Calculated properties

Formula; Space group; System; Functional; Remark; Result
Zr2Mn3Ge4; Fmmm; -; DFT (PBEsol); -; E_form -0.5 eV per atom
LaScCu4; P6/mmm; (10-10) facet, thickness t = 3.7 Å; r²SCAN+rVV10; -; calculated VBM–CBM gap 0.0 eV
NaH3PNO3; P63; strontium replacing sodium (Sr_Na), sublattice concentration 1/6; HSE06 hybrid DFT; doubtful: the cell isn't fully relaxed; "calculated widest band gap in the vicinity of the Fermi level 6.484 eV; calculated E_LUMO − E_HOMO 0.000 eV"
Nb3W; P4/mmm; -; DFT (PBEsol); -; density of electronic states g(E) within roughly 0.4 eV on either side of the Fermi level 1.079 states/eV per atom